First-principles data

Within DFT (r2SCAN), the (100) GdCo2B2 surface (I4/mmm) (8.8 Å film) (remark: doubtful) is found to have a surface energy of 2.80 J m-2. Within DFT (r2SCAN), a neutral helium interstitial in Ge6TeSe5 (Cm) (36-atom cell) is found to have a maximum host-atom displacement of 0.410 Å.